Calculated properties

Compound, Case, Method, Remark, Result
pristine Ru(0001), "reaction HfCp2Me2 → C12H15Hf* + H* (by C-H scission; HfCp2Me2 = bis(cyclopentadienyl)dimethylhafnium) at a full inhibitor layer of butanal (bound by butanal → C4H7O* + ½ H2; 3.8 per nm²), A = 1.57 nm², P = 10 Pa", transition-state theory on r2SCAN+rVV10, "not checked against measurements; the inhibitors move aside, over an unknown barrier; with estimated vibrations", base-10 logarithm of the Arrhenius A factor for reaction from the adsorbed precursor state in s⁻¹ at 250 °C 10.6; log10[k(250 °C)/s⁻¹] for the adsorbed precursor state reacting -6.7
"amorphous SiO2 dried to 1.4 free OH per nm², with strained Si atoms exposed", "bis(ethylcyclopentadienyl)ruthenium adsorbed on a full inhibitor layer of aniline (bound by aniline → C6H6N* + H*; 1.4 per nm²), A = 1.45 nm², P = 10 Pa", transition-state theory on optB88-vdW//r2SCAN+rVV10, not checked against measurements; one patch of a glass that a learned potential made; the slab has a lower form; with estimated vibrations, "log10 of the equilibrium fractional coverage by the intact molecule at 250 °C, ignoring reactions -3.4"
bare cubic-phase TaN(100) with a distortion, "reaction butanal → C4H7O* + H* (by C-H scission, on the surface's metal atoms), 1.54 nm² surface unit cell", optB88-vdW//r2SCAN+rVV10, not checked against measurements; a structure isn't fully relaxed; its electronic state is in doubt; the ideal slab's distortion is peculiar to this cell, adsorbed-product state energy with respect to the isolated reactants -2.15 eV
pristine Cu(111), "reaction [C4H9S]* + Ta(NtBu)(NMe2)3 → NMe2* + [C4H9S]Ta(NtBu)(NMe2)2* (Ta(NtBu)(NMe2)3 = (tert-butylimido)tris(dimethylamido)tantalum) at a full inhibitor layer of butanethiol (bound by BuSH → C4H9S* + ½ H2; 6.1 per nm²), less one molecule per cell,, 1.48 nm² surface unit cell", rev-vdW-DF2//r2SCAN+rVV10, "not checked against measurements; a product has no bond to the surface, and might desorb; a surface atom is drawn up, over an unknown barrier", adsorbed-product state energy with respect to the isolated reactants 1.58 eV; reaction energy from the separated reactants to the separated products 3.58 eV
"TiN (100), bare", "reaction RuO4 → RuO3* + O* at a full inhibitor layer of methanesulfonic acid (bound by MeSO3H → CH3SO3* + ½ H2; 5.6 per nm²), A = 1.78 nm², P = 10 Pa", transition-state theory on r2SCAN+rVV10, "not checked against measurements; from a constrained structure, not a true saddle; its electronic state is in doubt; the adsorbed precursor is ionized, so this holds only at about one per cell; the final products' energy is unknown; with estimated vibrations", "log10(r_net / s⁻¹) per site at 150 °C, competing reactions neglected -40.0; log10(r_net / s⁻¹) per site at 250 °C, competing reactions neglected -32.5; log10(r_net / s⁻¹) per site at 350 °C, competing reactions neglected -27.4"
pristine W(110), "reaction Mo(MeCp)(CO)2(NO) → Mo(MeCp)(CO)2(NO)* (between the inhibitors; Mo(MeCp)(CO)2(NO) = dicarbonyl(methylcyclopentadienyl)(nitrosyl)molybdenum) at a full inhibitor layer of butanethiol (bound by BuSH → C4H9S* + ½ H2; 6.1 per nm²), less one molecule per cell,, A = 1.48 nm², P = 10 Pa", transition-state theory on r2SCAN+rVV10, "not checked against measurements; from a constrained structure, not a true saddle; the reference layer relaxed to a lower form; the top may be a constrained point on the way into the layer; with estimated vibrations", "log10(r_net / s⁻¹) per site at 150 °C, competing reactions neglected -10.7; log10(r_net / s⁻¹) per site at 250 °C, competing reactions neglected -9.1; log10(r_net / s⁻¹) per site at 350 °C, competing reactions neglected -7.9"
"wurtzite CoO(0001) with 5.7 bridging OH per nm² (a model of cobalt's native oxide), carrying the product of MoO2Cl2 → MoO2Cl* + Cl*", "reaction MoO2Cl* + H2 → MoHO2* + HCl, A = 1.40 nm², P = 10 Pa", transition-state theory on optB88-vdW//r2SCAN+rVV10, not checked against measurements; this method nearly closes the oxide's gap, "log10(r_net / s⁻¹) per site at 150 °C, competing reactions neglected -12.7; log10(r_net / s⁻¹) per site at 250 °C, competing reactions neglected -9.8; log10(r_net / s⁻¹) per site at 350 °C, competing reactions neglected -7.8; log10(r_net / s⁻¹) per site at 450 °C, competing reactions neglected -6.4"
OH-terminated wurtzite ZnO(0001) with a bridging hydroxyl density of 5.6 nm⁻², "reaction Ru(dmbd)(CO)3 → Ru(dmbd)(CO)2* + CO (Ru(dmbd)(CO)3 = tricarbonyl(2,3-dimethylbutadiene)ruthenium), 1.08 nm² surface unit cell", HSE06-D3(BJ)//r2SCAN+rVV10, not checked against measurements; the polar slab has an unscreened field, adsorbed-product state energy with respect to the isolated reactants 0.01 eV; reaction energy from the separated reactants to the separated products 0.16 eV; desorption energy of the gaseous by-product 0.15 eV
"model Ru native oxide: disordered RuO2 overlayer on Ru(0001), 3.8 OH per nm²", "reaction O-H* + CoCp2 → O-Co(C5H5)* + CpH (CoCp2 = bis(cyclopentadienyl)cobalt), A = 1.57 nm², P = 10 Pa", transition-state theory on rev-vdW-DF2//r2SCAN+rVV10, this method missed its lab check on sticking probabilities; crowded by its periodic images; its electronic state is in doubt; one patch of a glass that a learned potential made; the adsorbed molecule is an ion, log10[k(250 °C)/s⁻¹] for the adsorbed precursor state reacting -5.4
bare Mo(110), "reaction MoCl5 → MoCl4* + Cl* at a full inhibitor layer of 1,3-diisopropylimidazol-2-ylidene (bound by IiPr → C9H15N2* + ½ H2; 2.0 per nm²), 1.54 nm² cell", optB88-vdW//r2SCAN+rVV10, not checked against measurements; the reference layer relaxed to a lower form, adsorbed-product state energy with respect to the isolated reactants -2.28 eV
"Si(110), with one H on each top Si atom", "tetrakis(ethylmethylamido)hafnium adsorbed, 1.25 nm² cell, gas at 10 Pa", transition-state theory on ωB97M-V//r2SCAN+rVV10, not checked against measurements; crowded by its periodic images, "log10 of the equilibrium fractional coverage by the intact molecule at 250 °C, ignoring reactions -7.5"
"HfO2(-111) (monoclinic, hydroxylated, terminal OH 2.3/nm², bridging OH 2.3/nm²)", "tricarbonyl(trimethylenemethane)ruthenium adsorbed on a full inhibitor layer of (dimethylamino)trimethylsilane (bound by SiMe3(NMe2) + H* → SiC3H9* + C2H7N; 3.1 per nm²), less one molecule per cell,, 1.31 nm² surface unit cell", r2SCAN+rVV10, the reference layer relaxed to a lower form, "shortest adsorbate–surface O–Hf distance (O of the adsorbate, Hf of the surface) 2.49 angstrom; precursor Ru height above the top non-hydrogen atom of the undisturbed layer 0.0 angstrom; sum of the Bader net atomic charges over the adsorbed molecule -0.01 e"
"AlN(0001), with NH2 on three in four of the top Al atoms and NH3 on the rest, carrying the product of RuCpEt(CO)2 → Ru(C5H5)Et(CO)* + CO", "reaction Ru(C5H5)Et(CO)* + H2 → Ru(C5H5)Et(CO)(H2) (which leaves the surface, with the co-reactant's H-H bond parted), 1.00 nm² cell, gas at 10 Pa", transition-state theory on rev-vdW-DF2//r2SCAN+rVV10, not checked against measurements; the polar slab has an unscreened field; the precursor's own reaction is doubtful, log10[k(250 °C)/s⁻¹] for the adsorbed precursor state reacting 6.2
OH-terminated amorphous Ta2O5 (4.7 OH nm⁻²), "MoCl5 adsorbed on a full inhibitor layer of trimethoxy(propyl)silane (bound by Si(nPr)(OMe)3 + H* → SiC5H13O2* + CH4O; 1.6 per nm²), 1.27 nm² surface unit cell", optB88-vdW//r2SCAN+rVV10, not checked against measurements; one patch of a glass that a learned potential made; the slab has a lower form, "energy of molecular adsorption, with negative values meaning bound -1.29 eV"
pristine tetragonal W2N(001) adopting the β-Mo2N structure, "MoO2Cl2 adsorbed on a full inhibitor layer of (dimethylamino)trimethylsilane (bound by SiMe3(NMe2) → SiC5H14N* + ½ H2; 2.0 per nm²), A = 1.46 nm², P = 10 Pa", transition-state theory on rev-vdW-DF2//r2SCAN+rVV10, not checked against measurements; its electronic state is in doubt; the slab has a lower form; with estimated vibrations, "log10 of the equilibrium fractional coverage by the intact molecule at 400 °C, ignoring reactions 0.0"
"amorphous MoO3 surface bearing 4.1 OH groups per square nanometer, a model of the native oxide on Mo metal", "tricarbonyl(trimethylenemethane)ruthenium adsorbed on a full inhibitor layer of bis(dimethylamino)dimethylsilane (bound by SiMe2(NMe2)2 + H* → SiC4H12N* + C2H7N; 2.0 per nm²), 1.46 nm² surface unit cell", transition-state theory on HSE06-D3(BJ)//r2SCAN+rVV10, not checked against measurements; one patch of a glass that a learned potential made; with estimated vibrations, log10 of the first-order rate constant for molecular desorption in s⁻¹ at 150 °C 12.4
bare Co(0001), "reaction [C4H7O]* + MoO2Cl2 → Cl* + [C4H7O]MoO2Cl* at a full inhibitor layer of butanal (bound by butanal → C4H7O* + ½ H2; 6.1 per nm²), less one molecule per cell,, 1.47 nm² cell, gas at 10 Pa", transition-state theory on optB88-vdW//r2SCAN+rVV10, "not checked against measurements; from a constrained structure, not a true saddle; the product can fall back, so it assumes a further step that takes 1 s; the reference layer relaxed to a lower form; the top may be a constrained point on the way into the layer; with estimated vibrations", "log10(r_net / s⁻¹) per site at 250 °C, competing reactions neglected -1.9; log10(r_net / s⁻¹) per site at 400 °C, competing reactions neglected -4.4; log10(r_net / s⁻¹) per site at 550 °C, competing reactions neglected -6.0"
"Si0.5Ge0.5(100)-(2×1), with one H on each dimer atom", "reaction Si-H* + SiCl4 → Si-Cl* + SiHCl3, 1.22 nm² cell, gas at 10 Pa", transition-state theory on ωB97M-V//r2SCAN+rVV10, r2SCAN+rVV10 missed its lab check on sticking probabilities; one random arrangement of the alloy; with estimated vibrations, "log10(r_net / s⁻¹) per site at 150 °C, competing reactions neglected -16.3; log10(r_net / s⁻¹) per site at 250 °C, competing reactions neglected -13.1; log10(r_net / s⁻¹) per site at 350 °C, competing reactions neglected -10.9; log10(r_net / s⁻¹) per site at 450 °C, competing reactions neglected -9.3"
H-passivated Si(100)-2×1 surface (one H per dimer atom) relative to amorphous SiO2 with 4.1 OH groups per nm², "initial uptake of bis(tert-butylimido)bis(dimethylamido)molybdenum with no inhibitor, at 10 Pa precursor", transition-state theory on ωB97M-V//r2SCAN+rVV10 (no better than guessing on published processes), "r2SCAN+rVV10 missed its lab check on sticking probabilities; first steps on ideal surfaces, not a film's selectivity; one patch of a glass that a learned potential made; the limits are for a further step that takes 1 s or no time; the slab has a lower form; this approach missed its lab check on selectivity; uptake on H-terminated Si may be too high; uptake on SiO2 may be too high", lower bound on log10 of the ratio of the uptake rate on H-terminated Si to that on SiO2 at 150 °C -7.2; lower bound on log10 of the ratio of the uptake rate on H-terminated Si to that on SiO2 at 250 °C -7.0; lower bound on log10 of the ratio of the uptake rate on H-terminated Si to that on SiO2 at 350 °C -6.9; high end of the range of log10(rate of uptake on Si with H termination / rate on SiO2) at 150 °C -2.6; high end of the range of log10(rate of uptake on Si with H termination / rate on SiO2) at 250 °C -3.3; high end of the range of log10(rate of uptake on Si with H termination / rate on SiO2) at 350 °C -3.8
OH-terminated amorphous Al2O3 (7.2 OH nm⁻²), "MoCl5 adsorbed on a full inhibitor layer of trimethoxy(phenyl)silane (bound by SiPh(OMe)3 + H* → SiC8H11O2* + CH4O; 1.8 per nm²), less one molecule per cell,, 1.11 nm² surface unit cell", r2SCAN+rVV10, one patch of a glass that a learned potential made; the slab has a lower form, "shortest adsorbate–surface Cl–Al distance (Cl of the adsorbate, Al of the surface) 2.65 angstrom; shortest adsorbate–surface Mo–O distance (Mo of the adsorbate, O of the surface) 2.15 angstrom; precursor Mo height above the top non-hydrogen atom of the undisturbed layer -0.5 angstrom; sum of the Bader net atomic charges over the adsorbed molecule -0.17 e"
β-Si3N4(0001) with 6.0 Si-H and 6.0 NH per nm², "reaction Si-H* + MoCl5 → Si-Cl* + MoHCl4, 1.50 nm² cell", r2SCAN+rVV10, -, d(Si–Cl) of the new bond in the product 2.09 angstrom
hydroxylated (0001) face of hexagonal La2O3 at an areal OH density of 10.0 nm⁻², "reaction [C4H9S]* + Ru(tmm)(CO)3 → [C4H9S]Ru(tmm)(CO)2* + CO (Ru(tmm)(CO)3 = tricarbonyl(trimethylenemethane)ruthenium) at a full inhibitor layer of butanethiol (bound by BuSH + OH* → C4H9S* + H2O; 5.8 per nm²), less one molecule per cell,, A = 1.20 nm², P = 10 Pa", transition-state theory on optB88-vdW//r2SCAN+rVV10, "not checked against measurements; a higher saddle may lie on the way; a spectator ligand has slipped on or left its metal; an unconfirmed saddle; other bonds change too; the slab has a lower form; the surface has many forms, and lower ones may exist; with estimated vibrations", "log10(r_net / s⁻¹) per site at 150 °C, competing reactions neglected -31.0; log10(r_net / s⁻¹) per site at 250 °C, competing reactions neglected -25.3; log10(r_net / s⁻¹) per site at 350 °C, competing reactions neglected -21.5"
"Cu2O(100) with 5.6 bridging OH per nm² (a model of copper's native oxide), carrying the product of O-H* + Mo(MeCp)(CO)2(NO) → O-Mo(CO)2(NO)* + MeCpH", "reaction Mo(CO)2(NO)* + H2 → MoH(CO)2(NO)* + H* (with that H on an atom that held the fragment), 1.43 nm² surface unit cell", r2SCAN+rVV10, -, "dTS(H–O) of the bond formed in the reaction 1.17 angstrom; dTS(Mo–H) of the bond formed in the reaction 1.90 angstrom; H-H distance at the transition state, for a bond that the reaction breaks 1.12 angstrom; lower bound on the imaginary frequency of the transition state 1135 cm⁻¹; zero-point vibrational energy (ZPVE) correction to the transition-state energy vs separated reactants 0.09 eV"
a-WO3 surface (4.1 OH nm⁻²) representing the native oxide of tungsten, "reaction Mo(cht)(CO)3 → Mo(cht)(CO)2* + CO (Mo(cht)(CO)3 = tricarbonyl(cycloheptatriene)molybdenum), A = 1.46 nm², P = 10 Pa", transition-state theory on r2SCAN+rVV10, this method missed its lab check on sticking probabilities; a structure isn't fully relaxed; one patch of a glass that a learned potential made; the path was followed in a higher electronic state, "log10(r_net / s⁻¹) per site at 150 °C, competing reactions neglected -10.7; log10(r_net / s⁻¹) per site at 250 °C, competing reactions neglected -8.8; log10(r_net / s⁻¹) per site at 350 °C, competing reactions neglected -7.5; log10(r_net / s⁻¹) per site at 450 °C, competing reactions neglected -6.5"
"TiC (100), bare", "reaction Ru(tmm)(CO)3 → Ru(tmm)(CO)2* + CO* (Ru(tmm)(CO)3 = tricarbonyl(trimethylenemethane)ruthenium), 1.21 nm² surface unit cell", optB88-vdW//r2SCAN+rVV10, "r2SCAN+rVV10 missed its lab check on barriers; a lower, reacted state exists", activation barrier relative to the adsorbed state 0.76 eV
"native-oxide-model Ru(0001) (disordered RuO2 layer, 3.8 OH per nm²) paired against amorphous SiO2 with an OH coverage of 4.1 nm⁻²", "initial uptake of tetrakis(dimethylamido)titanium with no inhibitor, at 10 Pa precursor", transition-state theory on optB88-vdW//r2SCAN+rVV10 (no better than guessing on published processes), "r2SCAN+rVV10 missed its lab check on sticking probabilities; first steps on ideal surfaces, not a film's selectivity; one patch of a glass that a learned potential made; the slab has a lower form; this approach missed its lab check on selectivity; uptake on SiO2 may be too high; uptake on oxidised Ru may be too high", "log₁₀ of the uptake selectivity ratio, oxidized Ru over SiO2, at 150 °C 0.0; log₁₀ of the uptake selectivity ratio, oxidized Ru over SiO2, at 250 °C 0.0; log₁₀ of the uptake selectivity ratio, oxidized Ru over SiO2, at 350 °C 0.0"
pristine Pt(111), "tetrakis(dimethylamido)hafnium adsorbed on a full inhibitor layer of pyridine (bound by pyridine → C5H4N* + ½ H2; 4.2 per nm²), 1.67 nm² surface unit cell", transition-state theory on optB88-vdW//r2SCAN+rVV10, not checked against measurements; with estimated vibrations, log10 of the first-order rate constant for molecular desorption in s⁻¹ at 150 °C 10.1; log10 of the first-order rate constant for molecular desorption in s⁻¹ at 250 °C 11.8; log10 of the first-order rate constant for molecular desorption in s⁻¹ at 350 °C 13.0